Within r²SCAN+rVV10 with HSE06 band edges, the Mn_Al defect in Al2CaTe4 in P4/nbm (site 2c at 0.75 0.25 0) is found to have a (+/0) level relative to the valence band maximum of 0.18 eV, a (+/0) level's depth below the conduction band minimum of 1.79 eV, a (0/−) level relative to the valence band maximum of 0.57 eV and a (0/−) level's depth below the conduction band minimum of 1.40 eV.
The C_As defect in ordered Ga0.875Al0.125As in F-43m (site 16e at 0.38 0.38 0.38) was studied in DFT-HSE06, where its (0/−) level relative to the valence band maximum equals 0.04 eV and its (0/−) level's depth below the conduction band minimum equals 1.43 eV.
Within DFT-HSE06, Sn on Bi's site in LaBi3Se6 in P21/m (site 2e at 0.6 0.25 0.15) is found to have a (+/0) level relative to the valence band maximum of 0.59 eV, a (+/0) level's depth below the conduction band minimum of 0.98 eV, a (0/−) level relative to the valence band maximum of 0.61 eV and a (0/−) level's depth below the conduction band minimum of 0.96 eV.
The Sn_Zn defect in BaO12Sn4Zn3 in Im-3 was studied in DFT-HSE06 (remark: further charges may be stable), where its (2+/+) level relative to the valence band maximum equals 2.93 eV, its (2+/+) level's depth below the conduction band minimum equals 0.03 eV, its (+/0) level relative to the valence band maximum equals 2.95 eV and its (+/0) level's depth below the conduction band minimum equals 0.00 eV.
The F_O defect in GaLiO6Si2 clinopyroxene in C2/c (site 8f at 0.13 0.26 0.67) was studied in DFT-HSE06 (remark: The perfect crystal gains by a distortion that a defect or a carrier set off in another calculation, so it is probably unstable at 0 K, and these numbers are for the undistorted form), where its (+/−) level relative to the valence band maximum equals 5.37 eV and its (+/−) level's depth below the conduction band minimum equals 1.14 eV.
The Mg_Al defect in ordered Ga1.5Al0.5O3 in R-3 was studied in DFT-HSE06 (remark: further charges may be stable), where its (+/−) level relative to the valence band maximum equals 0.76 eV and its (+/−) level's depth below the conduction band minimum equals 4.53 eV.
Within r²SCAN with HSE06 band edges, the In_Ga defect in Ba2GaInO5 in Imma is found to have a (+/0) level relative to the valence band maximum of 0.04 eV and a (+/0) level's depth below the conduction band minimum of 2.87 eV.
The V_Sc defect in Ga5O12Sc3 in Ia-3d was studied in DFT-HSE06, where its (−/3−) level relative to the valence band maximum equals 1.74 eV and its (−/3−) level's depth below the conduction band minimum equals 3.70 eV.